CN adsorbed on the Al/Cu-terminated (001) surface of η2-CuAl, indexed with b < c < a was studied in r2SCAN+rVV10//rev-vdW-DF2 (remark: the same calculation in rev-vdW-DF2 missed its lab check), where its ΔE_f (vs. CH₄(g), NH₃(g), H₂(g)) equals 2.21 eV.